Computed values

When the reaction Ru(tmm)(CO)3(g) + 2 N2H4(g) → Ru(s) + 2 C2H4(g) + 3 CO(g) + 3 H2(g) + 2 N2(g) (tmm: trimethylenemethane) is calculated with r2SCAN+rVV10//rev-vdW-DF2 (remark: this method missed its lab check, putting depositions too far uphill), the reaction energy without zero-point or thermal corrections is 2.78 eV, the ΔrG at 200 °C, pi = 1 bar for every gas is -2.94 eV, the ΔrG at 300 °C, pi = 1 bar for every gas is -3.91 eV and the ΔrG at 400 °C, pi = 1 bar for every gas is -4.89 eV.

When the band of the Si-Cl stretch of Cl bonded to Si (one mode per cell) at the reacting site after the step SiH3Cl(g) → SiH2Cl* + H* (at the two atoms of one dimer (bare Si and bare Si)) on (2×1) reconstruction of clean Si(001) (A_cell = 2.4 nm²) is calculated with DFT-PBEsol (remark: not checked against measurements; the product may have lower forms; rough, from few k-points), the integrated IR absorption intensity per cell, summed over both in-plane polarisations is 68 km/mol.

We ran r2SCAN with semicore states on an In atom (bonded to 5 O at 2.02 to 2.60 Å) in amorphous form of In₂O₃ (defect-free quenched configuration #1) (remark: such values missed their lab check, which had only other elements; a learned potential made the glass; the sign means little, as η is near 1) and found that its quadrupole coupling constant C_Q of ¹¹⁵In is -334 MHz.

When the isolated neutral F–Ge diatomic system (lowest-energy state found, separate α and β spatial orbitals) is calculated with scalar-relativistic r2SCAN, the number of unpaired electrons (nα − nβ) at r = 0.15 Å is 3, the number of unpaired electrons (nα − nβ) at r = 0.2 Å is 1, the number of unpaired electrons (nα − nβ) at r = 0.25 Å is 1, the number of unpaired electrons (nα − nβ) at r = 0.3 Å is 1, the number of unpaired electrons (nα − nβ) at r = 0.35 Å is 1 and the number of unpaired electrons (nα − nβ) at r = 0.4 Å is 1.

We ran r2SCAN+rVV10 on wurtzite-structure AlN containing 16.7 at.% gallium and 16.7 at.% lanthanum relative to total cations (fully relaxed Al₃₂Ga₈La₈N₄₈ supercell, one special quasi-random structure) and found that its c-axis longitudinal speed of sound under open-circuit conditions is 8.31 km/s.

When hydroxylated m-HfO₂(1̄11) (2.3 terminal and 2.3 bridging OH nm⁻²) after exchange of 3.1 OH nm⁻² for F (A = 1.31 nm² per surface cell) is calculated with HSE06//r2SCAN+rVV10, the vacuum level shift relative to the unmodified surface, referenced to the electrostatic potential deep in the slab is 0.60 eV.

We ran scalar-relativistic r2SCAN on an isolated pair of neutral Li and Lu atoms (lowest electronic state found) and found that its E(HOMO) at a distance of 0.4 Å is -4.33 eV, its E(HOMO) at a distance of 0.45 Å is -4.47 eV, its E(HOMO) at a distance of 0.5 Å is -4.62 eV, its E(HOMO) at a distance of 0.6 Å is -4.80 eV, its E(HOMO) at a distance of 0.7 Å is -4.56 eV and its E(HOMO) at a distance of 0.8 Å is -4.40 eV.

We ran optB88-vdW//rev-vdW-DF2 on the reaction N2* → 2 N* on Si-terminated C54-TiSi2(111) (remark: not checked against measurements) and found that its ΔE_rxn (species adsorbed separately) is -2.17 eV.

When the oxidation of the Ge-H bond in the SiGe cluster model GeH₂(SiH₃)-H by aqueous peracetic acid (3 extra explicit waters, c(etchant) = 1 mol/L, oxidation in one step) is calculated with r2SCAN-D4/SMD//B3LYP-D4 (remark: this method missed its lab check), the ΔG(separated reactants → reactant complex) at 25 °C is 24.6 kJ mol⁻¹, the G(TS) − G(separated reactants) at 25 °C for forming Ge-O and H-O while breaking Ge-H and O-O is 71.0 kJ mol⁻¹ and the Gibbs free energy change from the separated reactants to the product complex at 25 °C is -330.3 kJ mol⁻¹.

When the gas-phase reaction Zn(vinyl)Cl → ZnCl + vinyl is calculated with CCSD(T)//PBE0-D3(BJ) (remark: not checked against measurements), the bond dissociation enthalpy (BDE) at 298 K is 354.3 kJ mol⁻¹.

When an isolated pair of neutral S and Ca atoms (lowest electronic state found, classical scattering by the repulsive part of the potential, by centre-of-mass energy) is calculated with scalar-relativistic ωB97M-V (remark: not checked against measurements), the transport cross-section σtr at E = 100 eV is 3.39 Å², the transport cross-section σtr at E = 300 eV is 1.97 Å², the transport cross-section σtr at E = 1000 eV is 0.867 Å² and the transport cross-section σtr at E = 3000 eV is 0.377 Å².

We ran r2SCAN+rVV10 on a 3-monolayer-thick MoS₂ film stacked as AbA CaC AbA (stacking order: bottom → top, anions: uppercase, doping: symmetric dual gate, carrier temperature: 300 K, geometry: fixed) (remark: not checked against measurements) and found that its p_1/p_tot (layers numbered from the bottom) at hole doping p_tot = 3×10¹³ cm⁻² is 0.26, its p_2/p_tot (layers numbered from the bottom) at hole doping p_tot = 3×10¹³ cm⁻² is 0.48, its p_3/p_tot (layers numbered from the bottom) at hole doping p_tot = 3×10¹³ cm⁻² is 0.26, its p_1/p_tot (layers numbered from the bottom) at hole doping p_tot = 1×10¹³ cm⁻² is 0.23, its p_2/p_tot (layers numbered from the bottom) at hole doping p_tot = 1×10¹³ cm⁻² is 0.53 and its p_3/p_tot (layers numbered from the bottom) at hole doping p_tot = 1×10¹³ cm⁻² is 0.23.

We ran DFT-HSE06 on Si on Zr's site next to interstitial F in monoclinic ZrO2 [P21/c] (in its lowest form at each charge) (remark: not checked against measurements) and found that its defect relaxation volume in charge state -1 at EF = E_VBM is 14.6 Å3, its ΔV_rel (q = -1, EF = EC) is 15.1 Å3, its linear strain dependence of the formation energy under in-plane biaxial tension on (001), defect charge -1, Fermi level pinned at the valence band edge is -166 meV/% and its strain coefficient of the formation energy for uniaxial stress along [100], tension positive, charge state q = -1, EF = VBM is -115 meV/%.

When the (111) ISF in BN [F4̄3m, cubic] (εzz = −3% (z ∥ plane normal), enthalpy at the corresponding fixed σzz) is calculated with HSE06 on r2SCAN geometries, the change in electron potential energy across the fault in the direction of the cation face is 0.094 eV.

We ran r2SCAN+rVV10 on the ligand transfer F* + BCl3 → Cl* + BFCl2, which hands Cl to a top Hf atom (originally bonded to 6 F) on (100) surface of HfF₄ (A = 1.52 nm² per surface cell) and found that its ZPVE correction to the activation barrier from the adsorbed state is -0.02 eV, its ZPE(TS) − ZPE(separated reactants) is 0.01 eV, its zero-point correction to the adsorption energy before reaction is 0.03 eV and its ΔE_ZPE for the reaction, from isolated reactants to isolated products is 0.02 eV.

When the reaction Hf* + 4 F* + 2 HCl(g) → Hf vacancy + HfF2Cl2(g) + 2 HF(g) at a top Hf atom (originally bonded to already come out onto the surface, 6.3 Å from its site, and has 6 F) on F-covered monoclinic HfO₂(1̄11), 18.3 F atoms/nm² (restructured surface, 1.31 nm² supercell) is calculated with ωB97M-V//r2SCAN+rVV10 (remark: r2SCAN+rVV10 missed its lab check on which materials etch; the surface has many rebuilt forms, and lower ones may exist; the surface is metastable, as it has a lower form), the overall ΔE per removed atom is 3.31 eV.

We ran r2SCAN+rVV10 on wurtzite ZnO with Mg on 58.3% of the cation sites (stress-free, one quasi-random Mg28Zn20O48 cell, single domain) and found that its clamped-ion piezoelectric constant e33 is -0.34 C/m², its internal-strain contribution to the piezoelectric constant e33 is 1.94 C/m² and its C33 at fixed internal atomic coordinates is 277 GPa.

We ran PBEsol (partly with r2SCAN force constants) + T-matrix and Boltzmann transport on Fe in an interstitial position in wurtzite AlN (q = +2, n_def = 1 × 10²⁰ cm⁻³, no scattering by free carriers) (remark: the same calculation in r2SCAN missed its lab check on dopants that give free carriers; the defect's scattering is probably a little low) and found that its lattice thermal conductivity perpendicular to the c axis at room temperature is 159 W/(m K) and its κL ∥ c at room temperature is 147 W/(m K).

When an O atom (bonded to 2 In and 1 Ga at 1.92 to 2.10 Å) in amorphous In-Ga-Zn oxide (In:Ga:Zn = 2:2:1) (defect-free, quenched sample 3) is calculated with DFT-r2SCAN (remark: such values missed their lab check; a learned potential made the glass), the C_Q (e²qQ/h) of ¹⁷O is 4.56 MHz and the η (EFG) is 0.44.

When the P42/mnm phase of SnO₂ containing 1.7×10²¹ zirconium atoms per cm³ in place of 6.25% of its tin atoms (without spin-orbit coupling, periodic arrangement of neutral dopant atoms, undoped bulk r2SCAN cell dimensions) is calculated with HSE06 on r2SCAN geometries (remark: this method missed its lab check), the theoretical ΔEg on doping (host-like band edges) is 0.276 eV.

When hexagonal SiC (4H, P6₃mc) containing 7.6×10²⁰ As atoms/cm³ in place of 1.56% of the Si atoms (neutral impurity under periodic boundary conditions, cubic-like (k) site surrounded by 4 C, site-symmetry group 3m, cell held at the undoped r2SCAN lattice, without spin-orbit coupling) is calculated with LAK on r2SCAN geometries (remark: not checked against measurements), the theoretical band gap of the pristine host is 3.008 eV.

We ran ωB97M-V//ωB97X-D3(BJ) on the gas-phase abstraction Si(CH3)3(N(CH3)2) + H → Si(CH2)(CH3)2(N(CH3)2) + H2 and found that its ΔH_rxn at 298 K is -7.5 kJ mol⁻¹, its free enthalpy of reaction ΔrG at 100 °C and 1 bar is -16.2 kJ mol⁻¹, its free enthalpy of reaction ΔrG at 200 °C and 1 bar is -18.6 kJ mol⁻¹, its free enthalpy of reaction ΔrG at 300 °C and 1 bar is -21.0 kJ mol⁻¹ and its free enthalpy of reaction ΔrG at 400 °C and 1 bar is -23.4 kJ mol⁻¹.

We ran DFT-HSE06 on As replacing S in wurtzite CdS (remark: a further charge may be stable; not checked against measurements) and found that its lowest stable charge state is -1 e.

We ran PBE0-D3(BJ) on r2SCAN+rVV10 geometries on the reaction Si-N + HF → Si-F + H-N of one molecule with one Si-N bond in amorphous hydrogenated silicon carbonitride (a-SiCN:H) containing 39 at.% hydrogen (Si₃₆N₂₂C₂₈H₅₄ model) (attack at Si 4-fold coordinated by N, leaving N 3-fold coordinated by Si at 112° and 127° to the reacting bond, one 1.79 Å bond chosen for low product energy) (remark: the glass is a bond-switching model; the molecule splits at another bond first) and found that its theoretical cell bandgap at the Γ point after the reaction is 5.49 eV.

We ran ωB97M-V/C-PCM//B3LYP-D4 on the Si-N bond-breaking reaction in wet etching of silicon nitride by aqueous F⁻ (cluster model SiH(OH)₂-NHSiH₃) (explicit solvation by 3 further H2O, 1 mol dm⁻³ etchant, by an associative mechanism) (remark: this method missed its lab check; in ωB97M-V/SMD it lies below a neighboring minimum, so is no barrier from that side) and found that its G_rel of the 3rd TS (Si–N bond scission with H transfer, T = 25 °C, zero at isolated reactants) is 42.0 kJ mol⁻¹.

We ran r2SCAN+rVV10 on rescaled PBEsol geometries on the (7 7 2̄) face of W [Im3̄m, cubic] (miscut from (110), without reconstruction) (remark: not checked against measurements) and found that its workfunction is 4.66 eV.

We ran CCSD(T)//ωB97X-D3(BJ) on the gas-phase dissociative electron attachment e⁻ + MePO3H2 → CH3PO2OH + H⁻ (parent molecule: methylphosphonic acid) (remark: not checked against measurements) and found that its 0 K thermochemical limit for the reaction is 4.19 eV.

When the aqueous cleavage of the Si-H bond of Si(OSiH3)(SiH3)(OH)-H (a cluster model of silicon with oxygen) by OH⁻ (explicit solvation by 3 further H2O, 1 mol dm⁻³ etchant, by an associative mechanism) is calculated with ωB97M-V/C-PCM//B3LYP-D4 (remark: this method missed its lab check; the change with temperature is unreliable), the log₁₀(k_TST/s⁻¹) per bond (80 °C, [etchant] = 1 M) is 6.9.

When Rh(EtCp)(chd) adsorbed on Rh(111) (chd: 1,3-cyclohexadiene) is calculated with detailed balance with unit sticking on rev-vdW-DF2 (remark: this method missed its lab check on binding energies), the log10(kd/s⁻¹) for desorption at 200 °C is 1.8, the log10(kd/s⁻¹) for desorption at 300 °C is 4.5 and the log10(kd/s⁻¹) for desorption at 400 °C is 6.4.

When the gas-phase dissociation Mo(EtCp)2H2⁻ → Mo(EtCp)2H + H⁻ is calculated with ωB97M-V//ωB97X-D3(BJ) (remark: not checked against measurements; the ion is at best metastable), the D(0 K) is 1.50 eV.

We ran ωB97X-D3(BJ) on gaseous CuS⁺ (triplet, cation of: copper monosulfide) and found that its ZPE is 0.021 eV and its ω_harm is 332 cm-1.

We ran ωB97M-V without VV10//ωB97X-D3(BJ) on gaseous NbO(OMe) (name: methoxooxoniobium) (remark: not checked against measurements) and found that its mean static electronic polarisability is 12.5 Å3.